Calculated properties

Formula; Symmetry; Theory; Result
V₂Mo₃O₁₂; No. 15; r²SCAN+U; ΔHf -2.1 eV per atom
Ir₂N; No. 194; r²SCAN+rVV10; "ρ_calc 18.78 g/cm3; formation energy ΔEcp relative to the most competing phases 977 meV atom⁻¹; crystal binding energy relative to isolated atoms 5.70 eV per atom; DOS at EF 0.86 per eV per atom"